Computed values

| Crystal | System | Functional | Remark | Result |
|---|---|---|---|---|
| reaction MoH2Cp2* → MoHCp2* + H* on Si-terminated tetragonal MoSi2(112) precovered with 3.6 N(CH3)2 per nm² | slab cell with a surface area of 1.65 nm² | harmonic transition-state theory on rev-vdW-DF2 | this method missed its lab check on clean surfaces' barriers; may be too fast, as any rise to the separated fragments isn't counted | base-10 logarithm of the forward reaction rate constant in s⁻¹ at 200 °C 5.4; base-10 logarithm of the forward reaction rate constant in s⁻¹ at 300 °C 6.7; base-10 logarithm of the forward reaction rate constant in s⁻¹ at 400 °C 7.6 |
| HCOOH* dissociation to COOH* + H* on CH2CHCH2/Rh(111) with 3.0 CH2CHCH2 species/nm² | slab cell with a surface area of 1.01 nm² | harmonic transition-state theory on optB88-vdW//rev-vdW-DF2 | the same calculation in rev-vdW-DF2 missed its lab check on clean surfaces' barriers | base-10 logarithm of the forward reaction rate constant in s⁻¹ at 200 °C 8.9; base-10 logarithm of the forward reaction rate constant in s⁻¹ at 300 °C 9.6; base-10 logarithm of the forward reaction rate constant in s⁻¹ at 400 °C 10.0 |
| reaction Ti(N(CH3)2)4* → Ti(N(CH3)2)3* + N(CH3)2* on Si-terminated C54-TiSi2(111) precovered with 7.7 CH3 per nm² | slab cell with a surface area of 1.82 nm² | harmonic transition-state theory on rev-vdW-DF2 | this method missed its lab check on clean surfaces' barriers; the surface itself rearranges; the barrier may be too high, as the path starts above the reactants' lowest state; the layer rearranges into a higher form than its reference, and a lower one may exist; may be too fast, as any rise to the separated fragments isn't counted | base-10 logarithm of the forward reaction rate constant in s⁻¹ at 200 °C -15.1; base-10 logarithm of the forward reaction rate constant in s⁻¹ at 300 °C -10.7; base-10 logarithm of the forward reaction rate constant in s⁻¹ at 400 °C -7.6 |
| fragmentation of adsorbed AlH(CH3)2Cl into AlH(CH3)Cl and CH3 adspecies on Al-terminated Ni2Al3(10-11) | - | harmonic transition-state theory on rev-vdW-DF2 | this method missed its lab check on barriers | base-10 logarithm of the forward reaction rate constant in s⁻¹ at 200 °C 8.7; base-10 logarithm of the forward reaction rate constant in s⁻¹ at 300 °C 9.2; base-10 logarithm of the forward reaction rate constant in s⁻¹ at 400 °C 9.6; lg(k_rev/s⁻¹) at 300 °C, site-normalised, unit coverages 4.5 |
| dissociation of ZrCl* into Zr* and Cl* on the Al-terminated ZrAl3(110) surface of the D0₂₃ phase | - | harmonic transition-state theory on r²SCAN+rVV10//rev-vdW-DF2 | the same calculation in rev-vdW-DF2 missed its lab check on barriers | base-10 logarithm of the forward reaction rate constant in s⁻¹ at 200 °C -1.9; base-10 logarithm of the forward reaction rate constant in s⁻¹ at 300 °C 0.6; base-10 logarithm of the forward reaction rate constant in s⁻¹ at 400 °C 2.3; lg(k_rev/s⁻¹) at 300 °C, site-normalised, unit coverages 7.9 |
| the reaction Si2Cl6* → 2 SiCl3* on Co/Si-terminated CoSi(100) precovered with 1.9 (EtCp) per nm² | 1.56 nm² cell | harmonic transition-state theory on rev-vdW-DF2 | this method missed its lab check on clean surfaces' barriers; the barrier may be far too high, as the top wasn't joined to the reactant; no saddle, as the path falls straight to the products; may be too fast, as any rise to the separated fragments isn't counted | base-10 logarithm of the forward reaction rate constant in s⁻¹ at 200 °C 0.7; base-10 logarithm of the forward reaction rate constant in s⁻¹ at 300 °C 2.6; base-10 logarithm of the forward reaction rate constant in s⁻¹ at 400 °C 4.0; log10(sr) at 300 °C, with sr the reactive sticking coefficient without blocking by the layer -3.0 |
| SiH3Cl* → SiH3* + Cl*, Ni/Si-terminated NiSi(111), 1.9 Me-amd nm⁻² precoverage | 1.54 nm² cell, Me-amd: N,N'-dimethylacetamidinate | harmonic transition-state theory on r²SCAN+rVV10//rev-vdW-DF2 | the same calculation in rev-vdW-DF2 missed its lab check on clean surfaces' barriers; an adsorbed state may be short-lived; the saddle has no imaginary mode on a rigid slab; the layer rearranges into a higher form than its reference, and a lower one may exist; the search may have missed a lower arrangement of the layer; a lower path, on which other bonds change too, may exist; the barrier may be too low, as DFT didn't follow the whole path; getting through the layer probably has a higher barrier | base-10 logarithm of the forward reaction rate constant in s⁻¹ at 200 °C 7.3; base-10 logarithm of the forward reaction rate constant in s⁻¹ at 300 °C 8.0; base-10 logarithm of the forward reaction rate constant in s⁻¹ at 400 °C 8.4 |
| (CH3)2NNH2* dissociation to CH3N(CH2)NH2* + H* on CO/Ir(111) with 7.8 CO species/nm² | slab cell with a surface area of 1.03 nm² | harmonic transition-state theory on optB88-vdW//rev-vdW-DF2 | the same calculation in rev-vdW-DF2 missed its lab check on clean surfaces' barriers; the layer rearranges into a higher form than its reference, and a lower one may exist; may be too fast, as any rise to the separated fragments isn't counted | base-10 logarithm of the forward reaction rate constant in s⁻¹ at 200 °C 1.0; base-10 logarithm of the forward reaction rate constant in s⁻¹ at 300 °C 3.1; base-10 logarithm of the forward reaction rate constant in s⁻¹ at 400 °C 4.5 |
| the reaction Mo(C6H6)2* → Mo(C6H6)* + C6H6* on Mo(110) precovered with 11.4 O per nm² | 1.75 nm² cell | harmonic transition-state theory on optB88-vdW//rev-vdW-DF2 | the same calculation in rev-vdW-DF2 missed its lab check on clean surfaces' barriers; includes a transfer of charge that depends on the cell, and is probably overstated; the layer has a lower arrangement that the search missed; the path may rise further; only an estimate, as no saddle converged | base-10 logarithm of the forward reaction rate constant in s⁻¹ at 200 °C 5.8; base-10 logarithm of the forward reaction rate constant in s⁻¹ at 300 °C 6.9; base-10 logarithm of the forward reaction rate constant in s⁻¹ at 400 °C 7.7 |
| reaction Ru(chd)(CO)3* + O* → Ru(chd)(CO)2* + CO2* on Ru(10-15) | chd: 1,3-cyclohexadiene | harmonic transition-state theory on RPBE//rev-vdW-DF2 | the barrier may be far too high, as the path may not begin at the reactant's lowest pose; only an estimate, as no saddle converged | log10 of the forward reaction rate per site in s⁻¹ at unit coverages and 200 °C -5.9; log10 of the forward reaction rate per site in s⁻¹ at unit coverages and 300 °C -2.9; log10 of the forward reaction rate per site in s⁻¹ at unit coverages and 400 °C -0.9; lg(k_rev/s⁻¹) at 300 °C, site-normalised, unit coverages -2.2 |
| Ni(CH2CHCH2)2* → Ni(CH2CHCH2)(CH2CCH2)* + H* on Ni-precovered, Si-terminated NiSi2(111) (15.6 Ni/nm²) | slab cell with a surface area of 1.15 nm² | harmonic transition-state theory on r²SCAN+rVV10//rev-vdW-DF2 | the same calculation in rev-vdW-DF2 missed its lab check on clean surfaces' barriers; an adsorbed state may be short-lived; may be too fast, as any rise to the separated fragments isn't counted | base-10 logarithm of the forward reaction rate constant in s⁻¹ at 200 °C 4.5; base-10 logarithm of the forward reaction rate constant in s⁻¹ at 300 °C 6.0; base-10 logarithm of the forward reaction rate constant in s⁻¹ at 400 °C 7.0 |
| Al(N(CH3)2)Cl* → Al(N(CH3)2)* + Cl* on Al-terminated NiAl(100) | - | harmonic transition-state theory on RPBE//rev-vdW-DF2 | - | base-10 logarithm of the forward reaction rate constant in s⁻¹ at 200 °C 4.2; base-10 logarithm of the forward reaction rate constant in s⁻¹ at 300 °C 5.6; base-10 logarithm of the forward reaction rate constant in s⁻¹ at 400 °C 6.5; lg(k_rev/s⁻¹) at 300 °C, site-normalised, unit coverages 7.0 |
| reaction Co(acac)2* → Co(acac)* + acac* on Si-terminated CoSi2(111) precovered with 6.1 Co per nm² | 1.49 nm² cell, acac: acetylacetonate | harmonic transition-state theory on RPBE//rev-vdW-DF2 | the barrier may be too high, as the path starts above the reactants' lowest state; may be too fast, as any rise to the separated fragments isn't counted | base-10 logarithm of the forward reaction rate constant in s⁻¹ at 200 °C 7.9; base-10 logarithm of the forward reaction rate constant in s⁻¹ at 300 °C 9.0; base-10 logarithm of the forward reaction rate constant in s⁻¹ at 400 °C 9.8; log₁₀ of the surface reaction probability per collision from the gas phase at 300 °C -8.8 |
| reaction Al(N(CH3)2)3* → Al(N(CH3)2)2* + N(CH3)2* on Al-terminated θ-CuAl2(001) precovered with 2.2 hfac per nm² | 1.83 nm² cell, hfac: hexafluoroacetylacetonate | harmonic transition-state theory on RPBE//rev-vdW-DF2 | the surface itself rearranges; the layer rearranges into a higher form than its reference, and a lower one may exist; the layer has a lower arrangement that the search missed; the search may have missed a lower arrangement of the layer; may be too fast, as any rise to the separated fragments isn't counted; the reactant is unbound in this method, so this means little | base-10 logarithm of the forward reaction rate constant in s⁻¹ at 200 °C -6.6; base-10 logarithm of the forward reaction rate constant in s⁻¹ at 300 °C -3.3; base-10 logarithm of the forward reaction rate constant in s⁻¹ at 400 °C -1.0 |
| the reaction Ta(NH3)I5* → Ta(NH2)(HI)I4* on N-terminated ε-TaN(10-11) | - | harmonic transition-state theory on r²SCAN+rVV10//rev-vdW-DF2 | the same calculation in rev-vdW-DF2 missed its lab check on barriers; the path may rise further; only an estimate, as no saddle converged; further bonds break past the saddle | base-10 logarithm of the forward reaction rate constant in s⁻¹ at 200 °C -0.4; base-10 logarithm of the forward reaction rate constant in s⁻¹ at 300 °C 2.2; base-10 logarithm of the forward reaction rate constant in s⁻¹ at 400 °C 4.1 |
| transfer of a N(CH₃)₂ ligand from adsorbed Al(N(CH₃)₂)2(EtCp) to the Al/Co-terminated CoAl(110) surface, leaving Al(N(CH₃)₂)(EtCp)* | - | harmonic transition-state theory on r²SCAN+rVV10//rev-vdW-DF2 | the same calculation in rev-vdW-DF2 missed its lab check on barriers; an adsorbate's ring lies on the surface, and has nearly left its metal; the slab's lower magnetic state isn't used | base-10 logarithm of the forward reaction rate constant in s⁻¹ at 200 °C 2.2; base-10 logarithm of the forward reaction rate constant in s⁻¹ at 300 °C 4.0; base-10 logarithm of the forward reaction rate constant in s⁻¹ at 400 °C 5.2; lg(k_rev/s⁻¹) at 300 °C, site-normalised, unit coverages 2.4 |
| CH2OH* decomposition to CH2* and OH* over the Si-terminated (210) facet of HfSi (lattice parameters ordered b < c < a) | - | harmonic transition-state theory on RPBE//rev-vdW-DF2 | - | base-10 logarithm of the forward reaction rate constant in s⁻¹ at 200 °C 9.0; base-10 logarithm of the forward reaction rate constant in s⁻¹ at 300 °C 9.8; base-10 logarithm of the forward reaction rate constant in s⁻¹ at 400 °C 10.3; lg(k_rev/s⁻¹) at 300 °C, site-normalised, unit coverages -6.2 |
| the reaction HfHCp(NH)Cl* → HfHCpCl* + NH* on Hf/N-terminated HfN(100) | - | harmonic transition-state theory on r²SCAN+rVV10//rev-vdW-DF2 | the same calculation in rev-vdW-DF2 missed its lab check on barriers | base-10 logarithm of the forward reaction rate constant in s⁻¹ at 200 °C -5.4; base-10 logarithm of the forward reaction rate constant in s⁻¹ at 300 °C -2.2; base-10 logarithm of the forward reaction rate constant in s⁻¹ at 400 °C 0.0; lg(k_rev/s⁻¹) at 300 °C, site-normalised, unit coverages 9.4 |
| cleavage of MoO2Br2* into MoOBr2* + O* on a Mo3Si(110) slab terminated by Si and pre-covered by 3.7 N(CH3)2 per nm² | slab cell with a surface area of 1.35 nm² | harmonic transition-state theory on rev-vdW-DF2 | this method missed its lab check on clean surfaces' barriers; the layer rearranges into a higher form than its reference, and a lower one may exist; the search may have missed a lower arrangement of the layer; may be too fast, as any rise to the separated fragments isn't counted | base-10 logarithm of the forward reaction rate constant in s⁻¹ at 200 °C 7.0; base-10 logarithm of the forward reaction rate constant in s⁻¹ at 300 °C 8.1; base-10 logarithm of the forward reaction rate constant in s⁻¹ at 400 °C 8.8; log10(sr) at 300 °C, with sr the reactive sticking coefficient without blocking by the layer 0.0 |
| the reaction SiH2Cl* → SiH2* + Cl* on Si/Ti-terminated Ti5Si3(0001) | - | harmonic transition-state theory on RPBE//rev-vdW-DF2 | the program warned about an electronic state; the barrier may be too low, as DFT didn't follow the whole path | base-10 logarithm of the forward reaction rate constant in s⁻¹ at 200 °C 7.1; base-10 logarithm of the forward reaction rate constant in s⁻¹ at 300 °C 8.1; base-10 logarithm of the forward reaction rate constant in s⁻¹ at 400 °C 8.8; lg(k_rev/s⁻¹) at 300 °C, site-normalised, unit coverages 1.0 |
| elementary step Ti(CH3)Cl3* + AlH3* → Ti(CH3)Cl2* + AlH3Cl* on Al-terminated Al3Ti(110) | - | harmonic transition-state theory on optB88-vdW//rev-vdW-DF2 | the same calculation in rev-vdW-DF2 missed its lab check on barriers | log10 of the forward reaction rate per site in s⁻¹ at unit coverages and 200 °C 5.5; log10 of the forward reaction rate per site in s⁻¹ at unit coverages and 300 °C 6.8; log10 of the forward reaction rate per site in s⁻¹ at unit coverages and 400 °C 7.8; lg(k_rev/s⁻¹) at 300 °C, site-normalised, unit coverages 8.4 |
| Ta(CH3)3Cl2* → Ta(CH3)3Cl* + Cl* elementary reaction on Si-terminated TaSi2 ((10-12) facet) with an Cl precoverage of 7.9 per nm² | slab cell with a surface area of 1.53 nm² | harmonic transition-state theory on rev-vdW-DF2 | this method missed its lab check on clean surfaces' barriers; the surface itself rearranges; the layer rearranges into a lower form than its reference; the layer has a lower arrangement that the search missed; counts from the reactant's rearranged layer; the top may be too high, as its layer is in a higher form than the reactant's; may include a further rebuilding of the surface; no saddle was found on the path; may be too fast, as any rise to the separated fragments isn't counted | base-10 logarithm of the forward reaction rate constant in s⁻¹ at 200 °C 2.2; base-10 logarithm of the forward reaction rate constant in s⁻¹ at 300 °C 4.5; base-10 logarithm of the forward reaction rate constant in s⁻¹ at 400 °C 6.0 |
| RuCl3(a) → RuCl2(a) + Cl(a) on RuAl(110)-Al/Ru | - | harmonic transition-state theory on rev-vdW-DF2 | this method missed its lab check on barriers | base-10 logarithm of the forward reaction rate constant in s⁻¹ at 200 °C 11.4; base-10 logarithm of the forward reaction rate constant in s⁻¹ at 300 °C 11.6; base-10 logarithm of the forward reaction rate constant in s⁻¹ at 400 °C 11.8; lg(k_rev/s⁻¹) at 300 °C, site-normalised, unit coverages 7.4 |
| reaction Mo((CH3)3CN)2(CH3NCH2)(N(CH3)2)* → Mo((CH3)3CN)2(N(CH3)2)* + CH3NCH2* on Si-terminated Mo5Si3(110) | - | harmonic transition-state theory on RPBE//rev-vdW-DF2 | the barrier may be too low, as DFT didn't follow the whole path | base-10 logarithm of the forward reaction rate constant in s⁻¹ at 200 °C 11.2; base-10 logarithm of the forward reaction rate constant in s⁻¹ at 300 °C 11.4; base-10 logarithm of the forward reaction rate constant in s⁻¹ at 400 °C 11.6; lg(k_rev/s⁻¹) at 300 °C, site-normalised, unit coverages -4.7 |
| reaction Ru(chd)(CO)3* → Ru(cyclo[CH2CHCHCHCHCH])(CO)3* + H* on Ru/Si-terminated CsCl-type RuSi(110) | chd: 1,3-cyclohexadiene | harmonic transition-state theory on RPBE//rev-vdW-DF2 | the barrier may be too low, as DFT didn't follow the whole path; the barrier may be far too high, as the path may not begin at the reactant's lowest pose; the reactant is unbound in this method, so this means little | base-10 logarithm of the forward reaction rate constant in s⁻¹ at 200 °C 2.6; base-10 logarithm of the forward reaction rate constant in s⁻¹ at 300 °C 4.8 |